{"formula": "SrMnRhGe2", "sg": "I-4m2", "case": "(001)-oriented surface, top layer Sr, then Ge and, on the other side, top layer Ge, then MnRh", "xc": "r2SCAN", "average surface formation energy [J/m²]": 1.12, "azimuthally averaged mean surface stress (tensile > 0) [N/m]": 0.6}
{"formula": "La2Au", "sg": "Pnma", "case": "(101)-oriented surface, top layer La, then La and, on the other side, top layer Au, then La", "xc": "r2SCAN", "average surface formation energy [J/m²]": 0.92, "azimuthally averaged mean surface stress (tensile > 0) [N/m]": 1.2}
{"formula": "TiV3O8", "sg": "Cm", "case": "(100) surface, ending in O over V and 2 O and, on the other side, ending in O over V", "xc": "r2SCAN", "average surface formation energy [J/m²]": 0.90, "azimuthally averaged mean surface stress (tensile > 0) [N/m]": -0.2}
{"formula": "ErNi4B", "sg": "P6/mmm", "case": "(0001) surface, ending in ErNi2 over 3 Ni and, on the other side, ending in 3 Ni over ErB2", "xc": "r2SCAN", "average surface formation energy [J/m²]": 2.10, "azimuthally averaged mean surface stress (tensile > 0) [N/m]": 1.4}
{"formula": "KCuNpS3", "sg": "Cmcm", "case": "(001)-oriented surface, top layer KCuS, then S and, on the other side, top layer S, then Np", "xc": "r2SCAN", "average surface formation energy [J/m²]": 0.65, "onset of empty surface states below the bulk CB edge [eV]": 0.13, "azimuthally averaged mean surface stress (tensile > 0) [N/m]": -0.2}
{"formula": "Cu2InAlSeS3", "sg": "P1", "case": "(10-1)-oriented surface, top layer S, then In, S and Al and, on the other side, top layer Cu, then Se", "xc": "r2SCAN", "average surface formation energy [J/m²]": 0.51, "azimuthally averaged mean surface stress (tensile > 0) [N/m]": 0.1}
{"formula": "In4As3P", "sg": "P-43m", "case": "(110)-oriented surface, top layer In2AsP, then In2As2 and, on the other side, top layer In2As2, then In2AsP", "xc": "r2SCAN+rVV10", "average surface formation energy [J/m²]": 0.72, "azimuthally averaged mean surface stress (tensile > 0) [N/m]": 0.5}
{"formula": "MnIn4SnS8", "sg": "R3m", "case": "(02-21)-oriented surface, top layer S (out of 3 S), then S, In, 2 In (out of In2Sn) and S and, on the other side, top layer Sn (out of In2Sn), then In, 2 S (out of 3 S) and Mn", "xc": "r2SCAN", "average surface formation energy [J/m²]": 0.32, "azimuthally averaged mean surface stress (tensile > 0) [N/m]": 1.2}
{"formula": "AgZn2InS4", "sg": "I-42m", "case": "(110)-oriented surface, top layer Zn2S2, then AgInS2 and, on the other side, top layer AgInS2, then Zn2S2", "xc": "r2SCAN", "average surface formation energy [J/m²]": 0.48, "occupied surface-state energy relative to the VBM [eV]": 0.25, "azimuthally averaged mean surface stress (tensile > 0) [N/m]": 0.3}
{"formula": "Ni7Ir", "sg": "Fm-3m", "case": "(111)-oriented surface, top layer 4 Ni, then Ni3Ir and, on the other side, top layer Ni3Ir, then 4 Ni", "xc": "r2SCAN", "average surface formation energy [J/m²]": 2.10, "azimuthally averaged mean surface stress (tensile > 0) [N/m]": 2.4}
{"formula": "La8Cu3O16", "sg": "P1", "case": "(01-1)-oriented surface, top layer O, then La and O and, on the other side, top layer La, then O and O", "xc": "r2SCAN", "average surface formation energy [J/m²]": 0.95, "azimuthally averaged mean surface stress (tensile > 0) [N/m]": -0.2}
{"formula": "Ca2CuGe2", "sg": "C2/m", "case": "(001)-oriented surface, top layer Ca, then Cu and, on the other side, top layer CaGe, then CaGe", "xc": "r2SCAN", "average surface formation energy [J/m²]": 0.79, "azimuthally averaged mean surface stress (tensile > 0) [N/m]": 0.7}
{"formula": "L12 ZrRh3", "sg": "Pm-3m", "case": "(100)-oriented surface, top layer ZrRh, then 2 Rh and, on the other side, top layer 2 Rh, then ZrRh", "xc": "r2SCAN", "average surface formation energy [J/m²]": 2.50, "azimuthally averaged mean surface stress (tensile > 0) [N/m]": 2.2}
{"formula": "Y6FeSb2", "sg": "P-62m", "case": "(11-20)-oriented surface, top layer 2 Y, then FeSb2 and, on the other side, top layer Y, then 2 Y", "xc": "r2SCAN+rVV10", "average surface formation energy [J/m²]": 1.08, "azimuthally averaged mean surface stress (tensile > 0) [N/m]": 1.0}
{"formula": "Ba2Ag3AlSn4", "sg": "P-4m2", "case": "(001) surface, ending in Ba over Sn and, on the other side, ending in Ag over 2 Sn", "xc": "r2SCAN", "average surface formation energy [J/m²]": 0.77, "azimuthally averaged mean surface stress (tensile > 0) [N/m]": -0.1}
{"formula": "SrIr2P2", "sg": "P3221", "case": "(10-11) surface, ending in half a plane of Ir over P, Ir and P", "xc": "r2SCAN", "average surface formation energy [J/m²]": 1.37, "azimuthally averaged mean surface stress (tensile > 0) [N/m]": 0.9}